Nb2VSi2 (No. 127), (1 0 1) surface, 12.4 Å thick by r²SCAN -> mean distance to the nearest neighbour 2.471 Å, distance between the film's outermost nuclei 11.75 Å, shortest distance between two atoms 2.367 Å